ωB97X-D3(BJ) run on gaseous TeOF2⁺, doublet, cation of: difluorooxotellurium finished: zero-point energy E_ZP = 0.179 eV